DFT results

- TeF6 [Pnma]: diffusion Monte Carlo on cohesion (with LDA's fixed nodes) DMC cohesive energy 2.97 eV atom⁻¹
- MgHfZn2 [P4/mmm]: r²SCAN formation enthalpy -0.15 eV atom⁻¹
- TiGeF8 [R-3]: HSE06 calculated Eg (direct) 6.14 eV
- TaFe3 [R-3m], double counting: fixed, kelvin: 600: r2SCAN+DMFT at 600 K with a fixed double counting, paramagnetic DMFT bandgap Eg in the PM phase 0.0 eV, largest dynamically screened local magnetic moment along a single axis in the paramagnetic phase (DMFT) 2.28 μ_B, largest equal-time local moment along one axis in DMFT 2.61 μ_B
- Nb2WO5I6 [C2], (60-1) surface: r2SCAN+D4 surface energy 0.15 J/m^2
- Ti2Zn3Si [C2/m]: r²SCAN mass per unit volume 5.85 g/cm^3, E_hull (compound itself excluded from the hull) 162 meV/atom, cohesive energy 3.34 eV atom⁻¹, total DOS at the Fermi energy 0.37 per eV per atom
- TcClF3 [Pc]: r2SCAN+rVV10 calculated electronic band gap 0.65 eV
- NbTiSe3 [P6322], double counting: fixed, bands: pbesol, kelvin: 600: PBEsol+DMFT at 600 K with a fixed double counting, paramagnetic DMFT bandgap Eg in the PM phase 0.0 eV, m*/m_DFT from DMFT 1.54, DMFT Sommerfeld coefficient per mole of formula units 8.6 mJ/(mol K²), largest dynamically screened local magnetic moment along a single axis in the paramagnetic phase (DMFT) 0.54 μ_B, largest equal-time local moment along one axis in DMFT 1.70 μ_B